r2SCAN+rVV10 run on GaAl5As4Sb2 (P3m1), neutral Sb-on-As antisite (site 3 of 4), 48-atom cell, from the pure elements finished: defect formation enthalpy ΔH_f = 0.84 eV
HSE06 run on ordered Ga0.125Al0.875P0.875As0.125 (Cm, no. 8), neutral missing P atom (v_P) (site 7 of 7), 32-atom supercell, referenced to the pure elements (remark: doubtful: it includes the strain energy of another functional's geometry) finished: defect formation enthalpy ΔH_f = 4.14 eV
r2SCAN+SOC run on Pt3NbCa2Ge4 (P-4m2, no. 115), neutral missing Ge atom (v_Ge) (site 1 of 3), 30-atom supercell, referenced to the pure elements (remark: doubtful: it includes the strain energy of another functional's geometry) finished: defect formation enthalpy ΔH_f = 0.94 eV
optB88-vdW run on ordered NbWS2.5Te1.5 (P3m1, no. 156), neutral antisite S on the Te sublattice (S_Te) (site 2 of 3), 36-atom supercell, referenced to the pure elements (remark: doubtful: it includes the strain energy of another functional's geometry) finished: defect formation enthalpy ΔH_f = -1.94 eV
PBEsol run on Mo2W5Ta (Pbam, no. 55), neutral missing Ta atom (v_Ta), 32-atom supercell, referenced to the pure elements (remark: doubtful) finished: defect formation enthalpy ΔH_f = 4.54 eV
PBEsol run on ZnPd2LaMg (I-4m2, no. 119), neutral antisite Mg on the Zn sublattice (Mg_Zn), 25-atom supercell, referenced to the pure elements finished: defect formation enthalpy ΔH_f = 0.07 eV
HSE06 run on Sn4Pt3La2Mg (P-4m2, no. 115), neutral antisite Mg on the Sn sublattice (Mg_Sn) (site 3 of 3), 30-atom supercell, referenced to the pure elements (remark: doubtful: it includes the strain energy of another functional's geometry) finished: defect formation enthalpy ΔH_f = 1.21 eV
r2SCAN run on TiCsTe2 (C2/c, no. 15), neutral antisite Te on the Ti sublattice (Te_Ti), 32-atom supercell, referenced to the pure elements finished: defect formation enthalpy ΔH_f = 2.86 eV
PET-OMat-S (machine-learned potential) run on ordered Zr0.5Ti0.5NbN2 (P3m1, no. 156), neutral missing Ti atom (v_Ti), 32-atom supercell, referenced to the pure elements finished: defect formation enthalpy ΔH_f = 3.52 eV
mBEEF run on PbN2S2 (P212121, no. 19), neutral antisite S on the Pb sublattice (S_Pb), 40-atom supercell, referenced to the pure elements (remark: doubtful: it includes the strain energy of another functional's geometry) finished: defect formation enthalpy ΔH_f = 2.43 eV
LDA run on ordered Ge3.5Si2.5C (R3m, no. 160), neutral missing Si atom (v_Si) (next to 4 Ge), 42-atom supercell, referenced to the pure elements (remark: doubtful: it includes the strain energy of another functional's geometry) finished: defect formation enthalpy ΔH_f = 1.40 eV
MS-PBEl run on Al4Pt2Mn (R-3m, no. 166), neutral Al self-interstitial (Al_i), 28-atom supercell, referenced to the pure elements (remark: doubtful: it includes the strain energy of another functional's geometry) finished: defect formation enthalpy ΔH_f = 1.60 eV
PBEsol run on Rh5VSc2B2 (P4/mbm, no. 127), neutral antisite Rh on the vanadium sublattice (Rh_V), 40-atom supercell, referenced to the pure elements finished: defect formation enthalpy ΔH_f = 0.70 eV
PBEsol run on Cu2ZnGeS2Te2 (Fmm2), neutral Zn-on-Te antisite, 32-atom cell, from the pure elements finished: defect formation enthalpy ΔH_f = 1.31 eV
OFR2 run on AuPdTi6 (Pm-3, no. 200), neutral missing Ti atom (v_Ti), 32-atom supercell, referenced to the pure elements (remark: doubtful: it includes the strain energy of another functional's geometry) finished: defect formation enthalpy ΔH_f = 2.47 eV
r2SCAN run on RbMgCl3 (Pm-3m), neutral Mg interstitial, 40-atom cell, from the pure elements finished: defect formation enthalpy ΔH_f = 4.39 eV
r2SCAN run on Al3Ga4As7 (R3, no. 146), neutral antisite Ga on the As sublattice (Ga_As) (next to 2 Al and 2 Ga), 56-atom supercell, referenced to the pure elements (remark: doubtful) finished: defect formation enthalpy ΔH_f = 3.00 eV
rVV10 run on NbCuSe2 (P63mc), neutral H interstitial, 32-atom cell, from the pure elements (remark: doubtful: it includes the strain energy of another functional's geometry) finished: defect formation enthalpy ΔH_f = 0.70 eV
r2SCAN+rVV10 run on ordered Hf0.75Ti0.25S1.75Se0.25 (Cm, no. 8), neutral missing S atom (v_S) (site 3 of 7), 36-atom supercell, referenced to the pure elements (remark: doubtful: it includes the strain energy of another functional's geometry) finished: defect formation enthalpy ΔH_f = 3.53 eV
r2SCAN+D3(BJ) run on In3Pd4MgBa2 (P-4m2, no. 115), neutral antisite Mg on the Pd sublattice (Mg_Pd) (site 1 of 3), 30-atom supercell, referenced to the pure elements (remark: doubtful: it includes the strain energy of another functional's geometry) finished: defect formation enthalpy ΔH_f = 1.05 eV
r2SCAN run on ordered In0.25Ga0.75Sb (R3m, no. 160), neutral missing Ga atom (v_Ga) (site 6 of 6), 48-atom supercell, referenced to the pure elements finished: defect formation enthalpy ΔH_f = 2.14 eV
PBEsol run on NaSrTa2O6 (Cmmm), neutral O vacancy (site 2 of 3), 30-atom cell, from the pure elements finished: defect formation enthalpy ΔH_f = 6.56 eV
r2SCAN run on Ca4Sr3 (I4/mmm, no. 139), neutral missing Ca atom (v_Ca) (next to 8 Ca and 6 Sr), 35-atom host supercell, Ca-rich regime finished: defect formation enthalpy ΔH_f = 0.81 eV
MACE-MPA-0 (machine-learned potential) run on CoMo15 (Pm-3m, no. 221), neutral missing Mo atom (v_Mo) (site 4 of 4), 32-atom host supercell, Mo-rich regime finished: defect formation enthalpy ΔH_f = 2.65 eV
HSE06 run on ordered ZrCuGe0.5Si0.5P (P-4m2, no. 115), neutral Zr self-interstitial (Zr_i), 32-atom supercell, referenced to the pure elements (remark: doubtful: it includes the strain energy of another functional's geometry) finished: defect formation enthalpy ΔH_f = 5.07 eV
rMS-RPBEl run on GaZn3Nb2 (R-3m, no. 166), neutral missing Zn atom (v_Zn), 24-atom supercell, referenced to the pure elements (remark: doubtful: it includes the strain energy of another functional's geometry) finished: defect formation enthalpy ΔH_f = 1.69 eV
r2SCAN+D3(BJ)-ATM run on MgY2HfO6 (R3), neutral Y-on-Hf antisite, 40-atom cell, from the pure elements (remark: doubtful: it includes the strain energy of another functional's geometry) finished: defect formation enthalpy ΔH_f = 3.67 eV
r2SCAN+SOC run on Ti2Zr3Mg (P4/mmm, no. 123), neutral missing Ti atom (v_Ti), 24-atom supercell, referenced to the pure elements (remark: doubtful: it includes the strain energy of another functional's geometry) finished: defect formation enthalpy ΔH_f = 2.12 eV
HSE06 run on Ca4Y3ScTe8 (R-3m), neutral Sc interstitial, 32-atom cell, from the pure elements (remark: doubtful: it includes the strain energy of another functional's geometry) finished: defect formation enthalpy ΔH_f = 2.79 eV
PBEsol run on IrFe3Sr4Si4 (P-4m2, no. 115), neutral missing Fe atom (v_Fe) (site 1 of 3), 24-atom supercell, referenced to the pure elements finished: defect formation enthalpy ΔH_f = 1.42 eV
LDA run on LaCaPTe (R3m, no. 160), neutral antisite La on the Ca sublattice (La_Ca), 28-atom supercell, referenced to the pure elements (remark: doubtful) finished: defect formation enthalpy ΔH_f = -0.45 eV
r2SCAN run on AgRhP2O8 (C2/m, no. 12), neutral missing P atom (v_P), 36-atom supercell, referenced to the pure elements (remark: doubtful: it includes the strain energy of another functional's geometry) finished: defect formation enthalpy ΔH_f = 9.60 eV